Relaxed structures from a DFT study of interstitial H in amorphous In-Hf oxide (In:Hf = 5:1)

They can include metastable forms and reference structures, such as a clean host or a free molecule. Learned potentials proposed many of the starting structures, and made any amorphous part.

A periodic cell (HHf10In50O95, charge +1), relaxed in r2SCAN:
156
Lattice="12.7366 0 0 0 12.7366 0 0 0 12.7366" pbc="T T T"
O 12.592 8.45 0.048
In 11.576 10.379 0.1
O 4.824 11.103 0.093
O 5.925 4.194 0.188
O 1.803 1.882 0.308
In 4.723 8.451 0.385
In 9.987 3.909 0.602
In 7.131 5.922 0.644
O 0.545 11.41 0.627
In 3.438 4.997 0.816
O 2.884 9.287 0.821
O 11.343 5.953 0.873
O 5.001 6.504 0.935
O 8.949 7.093 0.907
In 8.51 9.141 0.873
O 10.142 11.723 1.013
In 6.795 2.654 1.185
O 5.161 1.141 1.304
O 1.278 4.589 1.31
Hf 6.095 12.116 1.399
In 0.215 2.706 1.537
In 1.367 7.976 1.524
O 8.283 4.32 1.698
O 7.71 0.744 1.835
In 3.15 1.448 1.952
O 2.856 12.013 1.974
O 10.937 2.734 2.094
O 7.657 10.676 2.119
O 10.229 9.146 2.218
O 3.582 3.526 2.342
O 2.805 6.63 2.443
In 10.654 7.069 2.647
O 5.078 8.9 2.603
O 0.987 1.123 2.699
In 0.735 11.789 2.681
O 6.931 6.245 2.896
In 3.45 10.201 2.875
Hf 9.63 11.052 2.893
O 1.354 9.677 2.987
O 0.085 7.158 3.081
In 4.966 6.877 3.221
O 5.354 11.535 3.241
O 6.592 3.137 3.337
In 1.397 5.349 3.384
O 11.63 10.974 3.59
O 0.391 3.525 3.674
In 8 1.393 3.826
Hf 7.974 4.771 3.812
O 9.957 5.497 3.832
In 6.506 9.889 4.041
O 9.555 12.724 4.03
In 4.662 3.314 4.132
In 11.056 3.282 4.131
O 3.471 1.472 4.213
In 12.65 9.062 4.323
O 8.534 10.104 4.431
O 9.032 3.022 4.466
O 4.488 5.399 4.55
In 1.249 1.742 4.692
O 10.934 8.057 4.827
O 3.315 10.565 4.943
O 0.812 12.318 4.958
O 6.421 0.846 5.081
O 5.782 8.135 5.119
In 4.582 12.451 5.057
In 11.317 12.467 5.202
O 11.896 1.678 5.433
O 1.904 4.979 5.372
O 8.69 7.311 5.646
O 7.302 4.95 5.733
Hf 9.479 9.174 5.89
O 11.281 4.317 5.99
In 10.457 6.227 5.965
O 5.766 10.842 6.054
O 4.543 3.489 6.318
O 3.061 7.461 6.278
In 4.297 9.167 6.291
O 0.529 9.507 6.275
Hf 3.619 5.536 6.403
O 10.628 10.892 6.357
In 1.884 11.324 6.443
In 6.904 6.944 6.537
O 3.406 0.041 6.801
O 1.493 2.324 6.751
In 0.601 4.439 6.93
In 7.071 0.938 6.981
O 12.688 6.47 7.201
O 8.059 9.407 7.302
In 3.491 2.044 7.404
O 8.109 2.647 7.426
In 6.41 3.947 7.414
In 10.081 3.313 7.546
O 5.372 5.877 7.521
In 1.478 7.989 7.553
O 10.446 8.332 7.622
O 2.751 9.883 7.705
O 10.583 1.046 7.764
In 12.655 1.321 7.776
In 11.878 10.104 7.846
O 2.439 4.933 8.011
In 6.452 10.569 8.049
O 5.504 1.645 8.117
O 9.907 5.498 8.087
O 0.444 11.941 8.103
O 5.248 8.796 8.246
O 7.677 12.246 8.242
O 12.117 3.34 8.307
O 7.664 7.071 8.659
In 11.495 6.839 8.864
In 9.62 12.379 8.892
O 0.003 8.672 9.101
Hf 8.932 8.808 9.059
O 10.239 10.462 9.2
O 3.308 2.154 9.507
O 7.074 4.111 9.526
O 2.428 7.589 9.467
In 3.587 9.549 9.549
In 5.814 7.188 9.73
O 5.104 11.335 9.749
O 9.714 3.445 9.757
In 4.748 0.655 9.918
Hf 8.635 5.493 9.925
O 7.498 9.875 9.937
O 0.388 1.393 10.049
In 2.568 5.503 10.072
O 4.587 5.645 10.221
O 9.788 7.324 10.154
In 0.946 12.03 10.202
In 11.732 3.065 10.34
H 11.237 10.891 10.323
In 8.062 2.281 10.396
O 1.005 4.06 10.644
O 9.304 0.609 10.656
O 1.987 10.209 10.838
O 12.171 6.549 10.863
O 6.063 1.87 10.979
In 5.382 3.907 10.96
In 1.004 8.224 10.979
O 4.871 8.771 10.993
O 11.877 11.319 10.955
O 2.728 0.125 11.117
Hf 2.079 2.307 11.128
O 7.203 6.317 11.197
Hf 6.251 10.477 11.377
O 3.378 3.8 11.749
O 9.629 5.282 11.675
O 2.005 6.55 12.1
Hf 10.482 7.14 12.138
O 9.991 9.161 12.101
O 11.823 3.364 12.369
In 0.282 5.257 12.363
O 7.265 11.894 12.36
O 8.547 2.406 12.511
In 8.987 0.347 12.728
O 6.717 9.002 12.677
In 2.62 11.298 12.686

A periodic cell (HHf10In50O95, charge +1), relaxed in HSE06:
156
Lattice="12.7366 0 0 0 12.7366 0 0 0 12.7366" pbc="T T T"
In 8.974 0.31 0.002
O 12.661 8.465 0.058
In 11.592 10.369 0.091
O 4.816 11.099 0.106
O 5.998 4.175 0.152
O 1.805 1.925 0.32
In 4.728 8.45 0.399
In 9.988 3.896 0.604
In 7.122 5.908 0.639
O 0.545 11.382 0.658
In 3.378 5.003 0.787
O 2.899 9.284 0.847
O 11.333 5.975 0.874
O 4.97 6.486 0.91
O 8.908 7.09 0.886
In 8.502 9.132 0.868
O 10.136 11.691 1.009
In 6.791 2.641 1.199
O 5.162 1.129 1.305
O 1.248 4.614 1.316
Hf 6.092 12.104 1.409
In 0.233 2.723 1.548
In 1.359 8.024 1.574
O 8.292 4.315 1.691
O 7.7 0.734 1.843
In 3.154 1.445 1.944
O 2.856 12.005 1.98
O 10.975 2.775 2.098
O 7.663 10.661 2.118
O 10.195 9.108 2.245
O 3.599 3.524 2.29
O 2.769 6.633 2.425
O 5.066 8.88 2.626
O 0.989 1.119 2.697
In 10.661 7.067 2.655
In 0.747 11.786 2.689
O 6.895 6.211 2.871
In 3.46 10.206 2.892
Hf 9.624 11.021 2.893
O 1.365 9.68 3.031
O 0.072 7.175 3.1
In 4.948 6.856 3.192
O 6.577 3.117 3.335
O 5.361 11.512 3.255
In 1.371 5.37 3.391
O 11.638 10.957 3.58
O 0.407 3.524 3.691
In 8.009 1.368 3.822
Hf 7.972 4.75 3.784
O 9.934 5.529 3.839
O 9.563 12.702 4.017
In 4.642 3.33 4.096
In 11.07 3.26 4.143
In 6.501 9.875 4.069
O 3.48 1.479 4.191
O 9.04 3.011 4.39
In 12.643 9.072 4.352
O 8.525 10.09 4.441
O 4.438 5.403 4.521
In 1.247 1.726 4.687
O 10.944 8.055 4.868
O 3.33 10.565 4.953
O 0.818 12.307 4.958
O 6.465 0.792 5.086
O 5.782 8.138 5.14
In 4.601 12.449 5.057
In 11.328 12.447 5.174
O 11.889 1.652 5.413
O 1.863 5.037 5.38
O 7.297 4.956 5.699
O 8.694 7.328 5.697
Hf 9.49 9.184 5.909
O 11.261 4.318 5.991
In 10.43 6.214 5.958
O 5.756 10.83 6.072
O 4.523 3.49 6.282
O 3.069 7.465 6.319
In 4.298 9.166 6.309
O 0.535 9.513 6.292
Hf 3.607 5.532 6.395
O 10.659 10.893 6.35
In 1.899 11.329 6.444
In 6.897 6.926 6.519
O 1.478 2.315 6.737
O 3.413 0.06 6.766
In 0.596 4.451 6.937
In 7.101 0.966 6.975
O 8.128 2.685 7.333
O 12.699 6.467 7.25
O 8.08 9.455 7.32
In 3.482 2.052 7.378
In 6.409 3.945 7.38
O 5.379 5.851 7.477
In 10.089 3.322 7.577
In 1.473 7.997 7.563
O 10.447 8.361 7.649
O 2.758 9.897 7.71
O 10.592 1.062 7.813
In 12.658 1.321 7.789
In 11.884 10.119 7.861
O 2.447 4.906 8.008
O 5.521 1.702 8.068
O 9.91 5.507 8.096
In 6.456 10.579 8.054
O 0.459 11.948 8.111
O 7.669 12.268 8.232
O 12.127 3.345 8.3
O 5.243 8.818 8.272
O 7.648 7.095 8.656
In 11.483 6.864 8.871
In 9.602 12.396 8.906
O 0.004 8.681 9.108
Hf 8.928 8.831 9.065
O 10.244 10.493 9.206
O 3.291 2.055 9.477
O 7.102 4.105 9.502
O 2.42 7.593 9.464
In 3.573 9.541 9.552
In 5.814 7.212 9.745
O 5.111 11.375 9.748
O 9.737 3.43 9.765
In 4.823 0.689 9.856
Hf 8.62 5.509 9.911
O 0.384 1.396 10.047
O 7.494 9.894 9.95
In 2.577 5.497 10.061
O 4.597 5.642 10.161
O 9.769 7.333 10.157
In 0.952 12.03 10.207
In 11.764 3.07 10.335
H 11.247 10.914 10.329
In 8.094 2.309 10.459
O 1.022 4.038 10.648
O 9.259 0.591 10.672
O 1.992 10.195 10.842
O 6.083 1.905 10.941
In 5.415 3.946 10.949
O 12.148 6.556 10.871
In 1.009 8.209 10.978
O 4.86 8.785 11.002
O 11.894 11.316 10.962
Hf 2.099 2.286 11.128
O 2.662 0.11 11.172
O 7.181 6.317 11.184
Hf 6.225 10.487 11.379
O 3.414 3.782 11.72
O 9.594 5.272 11.673
O 2.017 6.478 12.03
Hf 10.446 7.112 12.141
O 10.015 9.145 12.135
In 0.271 5.259 12.35
O 11.814 3.393 12.357
O 7.244 11.893 12.372
O 8.571 2.372 12.55
O 6.706 9.017 12.684
In 2.609 11.28 12.697

A periodic cell (HHf10In50O95, charge +1), relaxed in r2SCAN:
156
Lattice="12.7366 0 0 0 12.7366 0 0 0 12.7366" pbc="T T T"
In 8.949 0.394 0.11
O 4.828 11.094 0.081
O 6.042 4.227 0.154
O 1.793 1.901 0.326
In 4.695 8.456 0.367
O 0.519 11.493 0.429
In 9.97 3.959 0.628
In 7.118 5.909 0.824
O 2.871 9.325 0.8
In 3.384 5.064 0.902
O 11.304 6.018 0.887
O 8.871 7.122 0.86
In 8.482 9.183 0.903
O 5.004 6.521 0.983
O 10.136 11.702 0.998
O 5.154 1.162 1.29
In 6.78 2.68 1.253
O 1.237 4.605 1.358
In 1.335 7.999 1.44
Hf 6.071 12.124 1.406
In 0.201 2.719 1.559
O 8.303 4.338 1.806
O 7.678 0.752 1.899
O 2.825 12.036 1.916
In 3.148 1.465 1.965
O 10.93 2.769 2.116
O 7.619 10.7 2.136
O 3.616 3.532 2.35
O 10.093 9.101 2.329
O 2.799 6.648 2.482
In 0.676 11.793 2.512
O 5.058 8.945 2.595
O 0.951 1.115 2.704
In 10.657 7.084 2.7
O 1.333 9.726 2.926
In 3.424 10.249 2.876
Hf 9.632 11.044 2.888
O 6.907 6.239 2.994
O 0.096 7.204 3.042
In 4.937 6.927 3.262
O 5.332 11.589 3.264
O 6.602 3.134 3.4
In 1.344 5.396 3.407
O 11.647 10.991 3.509
O 0.395 3.516 3.724
O 10.012 5.461 3.847
In 7.997 1.384 3.904
Hf 8.014 4.786 3.9
O 9.587 0.001 4.012
In 6.489 9.928 4.049
O 3.483 1.48 4.222
In 4.663 3.329 4.163
In 11.053 3.298 4.164
In 12.666 9.121 4.313
O 9.035 3.017 4.549
O 8.507 10.16 4.464
O 4.493 5.408 4.572
In 1.25 1.714 4.708
O 10.975 8.052 4.803
O 3.316 10.596 4.953
O 0.806 12.32 4.956
O 5.754 8.154 5.105
In 4.622 12.492 5.122
O 6.493 0.836 5.233
In 11.351 12.439 5.165
O 1.883 5.041 5.379
O 11.87 1.663 5.524
O 8.705 7.246 5.511
O 7.283 4.944 5.801
Hf 9.481 9.14 5.841
O 11.271 4.326 6.031
In 10.508 6.266 6.019
O 5.767 10.855 6.079
O 10.701 10.79 6.237
O 3.068 7.483 6.305
In 4.289 9.202 6.299
O 0.539 9.515 6.277
O 4.549 3.512 6.365
Hf 3.609 5.556 6.395
In 6.929 6.976 6.492
In 1.879 11.352 6.454
O 3.399 0.075 6.833
O 1.51 2.341 6.759
In 0.602 4.435 6.929
In 7.213 0.893 7.138
O 12.705 6.464 7.227
O 7.961 9.237 7.199
In 3.504 2.072 7.464
O 8.106 2.696 7.535
In 6.399 3.96 7.466
O 5.353 5.937 7.547
O 10.415 8.185 7.536
In 10.101 3.272 7.589
In 1.472 8.015 7.559
O 2.736 9.896 7.718
In 12.64 1.332 7.75
In 11.871 10.144 7.863
O 10.593 1.054 7.999
O 2.453 4.909 7.998
In 6.535 10.598 8.043
O 5.536 1.606 8.146
O 0.454 11.973 8.082
O 9.941 5.466 8.162
O 5.23 8.852 8.234
O 12.133 3.368 8.329
O 7.881 12.174 8.336
O 7.64 6.959 8.627
In 11.514 6.856 8.889
Hf 8.887 8.74 8.977
O 10.105 10.315 8.979
O 12.723 8.684 9.09
In 9.893 12.301 9.282
In 5.686 7.163 9.518
O 2.398 7.573 9.504
O 3.429 2.33 9.587
O 7.052 4.203 9.636
In 3.584 9.629 9.558
O 9.715 3.464 9.815
O 5.138 11.356 9.753
In 4.754 0.672 9.95
Hf 8.7 5.472 9.873
O 7.454 9.758 9.92
In 2.554 5.493 10.024
O 0.471 1.501 10.055
O 9.756 7.333 10.16
In 0.854 12.107 10.242
O 4.558 5.659 10.283
In 11.758 3.091 10.354
In 8.048 2.338 10.487
O 1.029 4.136 10.686
O 11.65 11.663 10.673
O 9.211 0.663 10.808
O 1.943 10.264 10.802
O 12.142 6.56 10.885
O 6.057 1.882 11.027
In 5.303 3.875 11
In 0.977 8.267 10.985
O 4.842 8.784 10.975
O 2.762 0.18 11.069
Hf 2.105 2.345 11.16
O 7.125 6.562 11.219
Hf 6.26 10.473 11.362
H 7.295 7.472 11.528
O 9.546 5.331 11.704
O 3.351 3.87 11.86
Hf 10.457 7.211 12.147
O 9.909 9.209 12.097
O 1.902 6.714 12.309
O 11.811 3.418 12.383
In 0.258 5.301 12.403
O 7.266 11.866 12.394
In 11.506 10.571 12.455
O 8.526 2.461 12.608
O 6.723 8.945 12.632
In 2.634 11.32 12.629
O 12.477 8.586 12.703

A periodic cell (HHf10In50O95, charge +1), relaxed in HSE06:
156
Lattice="12.7366 0 0 0 12.7366 0 0 0 12.7366" pbc="T T T"
In 8.931 0.354 0.106
O 6.118 4.208 0.127
O 4.817 11.102 0.083
O 1.801 1.927 0.343
In 4.692 8.444 0.372
O 0.524 11.487 0.438
In 9.976 3.957 0.626
In 7.109 5.895 0.841
O 8.806 7.126 0.79
O 2.885 9.322 0.819
In 3.348 5.063 0.907
O 11.285 6.05 0.898
In 8.466 9.177 0.888
O 4.991 6.502 0.965
O 10.13 11.687 0.998
O 5.158 1.152 1.296
In 6.785 2.663 1.262
O 1.218 4.619 1.368
In 1.339 8.007 1.441
Hf 6.067 12.111 1.412
In 0.223 2.73 1.575
O 8.317 4.335 1.798
O 7.671 0.74 1.903
O 2.829 12.026 1.923
In 3.157 1.456 1.964
O 10.97 2.819 2.118
O 7.625 10.683 2.134
O 3.631 3.523 2.326
O 10.062 9.059 2.331
O 2.798 6.633 2.481
In 0.686 11.787 2.503
O 5.046 8.924 2.616
O 0.95 1.105 2.707
In 10.695 7.086 2.731
O 1.338 9.725 2.937
In 3.425 10.242 2.888
Hf 9.629 11.012 2.885
O 6.886 6.209 2.989
O 0.114 7.211 3.047
In 4.931 6.909 3.253
O 5.338 11.564 3.275
O 6.596 3.115 3.394
In 1.34 5.404 3.415
O 11.656 10.976 3.492
O 0.414 3.512 3.746
In 8.003 1.355 3.904
Hf 8.025 4.758 3.878
O 10.008 5.479 3.856
O 9.589 12.708 4.001
In 4.659 3.33 4.142
In 6.484 9.912 4.067
O 3.492 1.482 4.207
In 11.069 3.291 4.175
In 12.681 9.133 4.329
O 9.046 2.998 4.481
O 8.502 10.134 4.462
O 4.467 5.399 4.556
In 1.251 1.693 4.707
O 11.002 8.052 4.823
O 3.322 10.581 4.961
O 0.806 12.31 4.968
O 5.757 8.149 5.12
In 11.359 12.425 5.136
In 4.635 12.482 5.119
O 6.518 0.799 5.235
O 1.858 5.089 5.387
O 11.867 1.64 5.512
O 8.726 7.261 5.543
O 7.29 4.952 5.773
Hf 9.496 9.147 5.853
O 11.255 4.326 6.038
In 10.504 6.263 6.032
O 5.755 10.84 6.089
O 10.729 10.793 6.23
In 4.291 9.196 6.313
O 0.549 9.518 6.288
O 4.554 3.505 6.352
Hf 3.607 5.55 6.389
O 3.077 7.481 6.351
In 6.939 6.964 6.472
In 1.89 11.351 6.459
O 1.503 2.334 6.747
O 3.396 0.088 6.793
In 0.596 4.442 6.926
In 7.208 0.916 7.143
O 7.983 9.275 7.205
O 12.709 6.46 7.267
In 3.502 2.071 7.447
In 6.41 3.973 7.437
O 8.112 2.719 7.456
O 5.368 5.929 7.52
O 10.418 8.198 7.55
In 10.103 3.277 7.622
In 1.466 8.019 7.571
In 12.64 1.335 7.749
O 2.739 9.899 7.728
In 11.88 10.161 7.87
O 10.606 1.075 8.037
O 2.458 4.881 7.981
In 6.538 10.606 8.042
O 5.525 1.604 8.134
O 0.462 11.988 8.096
O 9.951 5.47 8.174
O 12.143 3.37 8.327
O 5.226 8.866 8.252
O 7.882 12.18 8.299
O 7.642 6.979 8.601
In 11.507 6.88 8.901
Hf 8.886 8.763 8.976
O 10.116 10.339 8.977
O 12.723 8.697 9.09
In 9.876 12.317 9.281
In 5.691 7.168 9.496
O 2.368 7.556 9.518
O 3.394 2.281 9.564
O 7.069 4.197 9.614
In 3.575 9.638 9.564
O 9.722 3.449 9.823
O 5.129 11.381 9.755
In 4.763 0.691 9.942
Hf 8.695 5.486 9.865
O 7.449 9.778 9.921
In 2.557 5.483 9.985
O 0.466 1.521 10.08
O 4.556 5.654 10.229
O 9.742 7.345 10.159
In 0.848 12.125 10.259
In 11.779 3.114 10.351
In 8.056 2.36 10.542
O 1.052 4.159 10.697
O 11.652 11.684 10.693
O 9.131 0.628 10.804
O 1.942 10.266 10.804
O 12.125 6.572 10.892
O 6.05 1.918 11.002
In 5.323 3.914 11.004
In 0.967 8.27 10.991
O 4.822 8.795 10.98
O 2.735 0.178 11.096
Hf 2.113 2.348 11.168
O 7.104 6.565 11.164
Hf 6.232 10.471 11.359
H 7.286 7.449 11.521
O 9.539 5.326 11.693
O 3.376 3.876 11.856
O 9.914 9.213 12.113
Hf 10.43 7.209 12.152
O 11.813 3.455 12.37
In 0.246 5.323 12.41
O 1.868 6.738 12.351
O 7.245 11.852 12.407
In 11.511 10.574 12.454
O 8.555 2.427 12.637
O 6.698 8.954 12.635
In 2.631 11.309 12.636
O 12.495 8.616 12.703

A periodic cell (HHf10In50O95, charge +1), relaxed in r2SCAN:
156
Lattice="12.7366 0 0 0 12.7366 0 0 0 12.7366" pbc="T T T"
In 8.942 0.398 0.124
O 5.949 4.214 0.084
O 4.806 11.142 0.065
O 1.793 1.896 0.311
In 7.171 5.939 0.42
In 4.693 8.426 0.418
O 0.516 11.475 0.421
In 9.953 3.994 0.638
O 8.889 7.134 0.842
O 2.882 9.324 0.819
In 3.463 5.033 0.887
O 11.307 6.016 0.878
In 8.474 9.181 0.879
O 10.141 11.702 0.996
O 5.14 6.505 1.078
In 6.726 2.698 1.202
O 5.136 1.162 1.286
O 1.266 4.593 1.339
In 1.333 7.993 1.425
Hf 6.06 12.125 1.398
In 0.193 2.724 1.537
O 8.182 4.476 1.727
O 7.655 0.772 1.878
O 2.805 12.03 1.916
In 3.13 1.449 1.951
O 10.916 2.82 2.111
O 7.622 10.715 2.145
O 3.621 3.516 2.346
O 10.075 9.089 2.324
O 2.844 6.631 2.449
In 0.66 11.779 2.504
O 5.046 8.96 2.628
O 0.915 1.107 2.685
In 10.663 7.075 2.683
O 1.324 9.709 2.927
In 3.407 10.255 2.89
Hf 9.631 11.026 2.88
O 0.111 7.184 3.034
O 7.085 6.518 3.211
In 4.925 6.957 3.284
O 5.322 11.608 3.268
O 6.586 3.135 3.361
In 1.375 5.377 3.375
O 11.643 10.965 3.513
O 0.415 3.502 3.709
O 9.975 5.453 3.825
H 7.529 7.128 3.832
In 7.981 1.328 3.885
Hf 8.036 4.667 3.852
O 9.603 12.735 3.99
In 6.481 9.978 4.078
O 3.468 1.463 4.202
In 4.649 3.299 4.157
In 11.087 3.281 4.169
In 12.662 9.091 4.315
O 9.048 2.979 4.449
O 8.505 10.19 4.482
O 4.58 5.394 4.552
In 1.259 1.695 4.697
O 10.957 8.037 4.8
O 0.81 12.306 4.936
O 3.323 10.585 4.967
O 5.762 8.179 5.121
In 4.605 12.493 5.137
O 6.481 0.834 5.22
In 11.363 12.432 5.151
O 1.939 5.013 5.338
O 8.634 7.335 5.435
O 11.876 1.657 5.515
O 7.377 4.979 5.75
Hf 9.487 9.174 5.866
O 11.271 4.344 5.999
In 10.391 6.247 5.994
O 5.765 10.873 6.111
O 4.592 3.473 6.339
O 3.09 7.464 6.304
In 4.298 9.199 6.329
O 0.541 9.503 6.274
O 10.716 10.809 6.252
Hf 3.653 5.544 6.383
In 6.929 7.002 6.537
In 1.871 11.336 6.451
O 1.517 2.34 6.748
O 3.356 0.087 6.814
In 0.619 4.433 6.885
In 7.209 0.854 7.134
O 7.979 9.267 7.226
O 0.025 6.442 7.25
O 8.131 2.664 7.362
In 6.464 3.966 7.385
In 3.514 2.077 7.477
O 5.389 5.892 7.505
O 10.397 8.16 7.519
In 10.101 3.284 7.601
In 1.479 8.003 7.554
O 2.741 9.883 7.726
In 12.647 1.341 7.752
In 11.882 10.139 7.873
O 10.607 1.063 8.02
O 2.497 4.857 7.957
O 5.51 1.49 8.137
O 9.897 5.455 8.089
In 6.531 10.589 8.083
O 0.457 11.97 8.072
O 12.14 3.387 8.313
O 5.246 8.815 8.264
O 7.892 12.167 8.364
O 7.662 6.975 8.598
In 11.506 6.811 8.856
Hf 8.895 8.734 9.012
O 10.115 10.306 8.983
O 12.712 8.663 9.079
In 9.906 12.3 9.29
O 7.057 4.08 9.528
O 2.387 7.555 9.502
O 3.482 2.364 9.606
In 3.586 9.579 9.569
In 5.779 7.191 9.665
O 9.712 3.46 9.812
O 5.124 11.312 9.765
Hf 8.636 5.473 9.898
O 7.447 9.74 9.946
In 4.756 0.632 9.961
O 0.485 1.508 10.034
In 2.564 5.473 9.971
O 9.796 7.299 10.133
O 4.56 5.654 10.239
In 0.869 12.105 10.224
In 11.76 3.1 10.345
In 8.053 2.318 10.498
O 1.033 4.14 10.665
O 11.665 11.666 10.656
O 9.239 0.664 10.83
O 1.942 10.25 10.799
In 5.281 3.833 10.891
O 12.151 6.539 10.872
O 2.762 0.181 11.047
O 6.063 1.844 11.036
In 0.957 8.253 10.973
O 4.829 8.758 11.023
O 7.186 6.394 11.087
Hf 2.111 2.35 11.15
Hf 6.253 10.452 11.392
O 9.54 5.323 11.718
O 3.34 3.885 11.837
Hf 10.461 7.221 12.126
O 9.893 9.219 12.061
O 1.894 6.756 12.337
O 11.812 3.421 12.379
In 0.277 5.302 12.396
In 11.498 10.573 12.434
O 7.268 11.86 12.399
O 8.515 2.48 12.625
In 2.63 11.309 12.622
O 12.444 8.581 12.69
O 6.667 8.994 12.72

A periodic cell (HHf10In50O95, charge +1), relaxed in HSE06:
156
Lattice="12.7366 0 0 0 12.7366 0 0 0 12.7366" pbc="T T T"
In 8.925 0.366 0.118
O 6.031 4.188 0.054
O 4.797 11.146 0.069
O 1.803 1.921 0.325
In 7.173 5.927 0.406
In 4.696 8.418 0.428
O 0.523 11.468 0.43
In 9.96 3.991 0.634
O 8.85 7.14 0.807
O 2.896 9.318 0.834
In 3.417 5.033 0.899
O 11.295 6.045 0.884
In 8.463 9.175 0.87
O 10.136 11.695 0.994
O 5.127 6.486 1.057
In 6.735 2.684 1.215
O 5.144 1.152 1.292
O 1.247 4.607 1.349
In 1.331 8.004 1.424
Hf 6.059 12.112 1.407
In 0.214 2.733 1.551
O 8.202 4.476 1.722
O 7.651 0.762 1.886
In 3.141 1.442 1.949
O 2.81 12.019 1.922
O 10.958 2.87 2.114
O 7.63 10.703 2.141
O 3.643 3.504 2.321
O 10.053 9.062 2.328
O 2.837 6.614 2.447
In 0.67 11.775 2.498
O 5.033 8.938 2.648
O 0.919 1.099 2.687
In 10.688 7.08 2.701
O 1.327 9.708 2.937
In 3.407 10.247 2.9
Hf 9.626 11.003 2.875
O 0.12 7.194 3.034
O 7.062 6.495 3.215
In 4.917 6.936 3.268
O 5.329 11.583 3.28
O 6.587 3.128 3.358
In 1.359 5.389 3.384
O 11.651 10.957 3.495
O 0.433 3.497 3.73
Hf 8.053 4.653 3.833
O 9.974 5.474 3.831
H 7.504 7.111 3.823
In 7.992 1.306 3.888
O 9.606 12.711 3.984
In 4.65 3.298 4.139
In 6.476 9.965 4.101
O 3.477 1.468 4.187
In 11.106 3.268 4.182
In 12.667 9.103 4.326
O 9.063 2.963 4.397
O 4.553 5.385 4.534
O 8.499 10.168 4.479
In 1.265 1.674 4.697
O 10.976 8.034 4.817
O 0.81 12.296 4.942
O 3.328 10.569 4.972
O 5.763 8.178 5.136
In 11.371 12.418 5.125
In 4.616 12.484 5.135
O 6.507 0.798 5.22
O 1.91 5.062 5.346
O 8.642 7.345 5.449
O 11.876 1.634 5.503
O 7.402 4.988 5.732
Hf 9.5 9.176 5.872
O 11.256 4.344 6.006
In 10.362 6.234 5.993
O 5.751 10.86 6.123
O 10.742 10.806 6.241
O 4.605 3.462 6.33
O 3.099 7.461 6.348
In 4.297 9.193 6.343
O 0.549 9.503 6.28
Hf 3.651 5.538 6.374
In 1.879 11.332 6.45
In 6.935 7.003 6.527
O 1.509 2.337 6.739
O 3.338 0.101 6.764
In 0.615 4.44 6.886
In 7.196 0.872 7.141
O 7.993 9.29 7.231
O 8.131 2.675 7.323
O 0.048 6.432 7.309
In 6.483 3.989 7.356
In 3.512 2.073 7.461
O 5.405 5.882 7.463
O 10.392 8.163 7.527
In 10.096 3.287 7.631
In 1.477 8.007 7.567
O 2.743 9.886 7.735
In 12.647 1.346 7.75
O 2.507 4.83 7.94
In 11.893 10.157 7.877
O 10.619 1.08 8.051
O 5.48 1.443 8.123
O 9.896 5.458 8.096
In 6.532 10.595 8.083
O 0.464 11.983 8.082
O 12.144 3.389 8.31
O 5.24 8.828 8.283
O 7.896 12.166 8.322
O 7.65 6.996 8.595
In 11.496 6.832 8.861
Hf 8.895 8.754 9.008
O 10.125 10.327 8.975
O 12.71 8.678 9.078
In 9.891 12.312 9.286
O 7.075 4.077 9.508
O 2.366 7.548 9.518
O 3.452 2.329 9.586
In 3.579 9.585 9.577
In 5.778 7.206 9.67
O 9.724 3.452 9.825
O 5.115 11.327 9.772
In 2.568 5.47 9.93
Hf 8.628 5.486 9.895
O 7.445 9.758 9.949
In 4.75 0.643 9.96
O 0.485 1.527 10.052
O 9.78 7.31 10.134
O 4.561 5.644 10.179
In 0.864 12.121 10.238
In 11.782 3.12 10.342
In 8.06 2.339 10.539
O 1.058 4.163 10.674
O 11.668 11.684 10.673
O 9.167 0.634 10.822
O 1.943 10.252 10.802
In 5.302 3.864 10.894
O 12.132 6.549 10.874
O 6.056 1.873 10.998
In 0.944 8.256 10.975
O 4.819 8.76 11.027
O 2.742 0.18 11.067
O 7.165 6.386 11.075
Hf 2.12 2.361 11.156
Hf 6.231 10.455 11.389
O 9.527 5.322 11.717
O 3.369 3.893 11.841
Hf 10.444 7.223 12.13
O 9.898 9.226 12.078
O 11.817 3.453 12.366
In 0.265 5.321 12.4
O 1.857 6.776 12.368
In 11.502 10.579 12.434
O 7.246 11.856 12.408
O 8.54 2.451 12.648
In 2.627 11.296 12.629
O 12.454 8.607 12.684
O 6.649 9.01 12.729
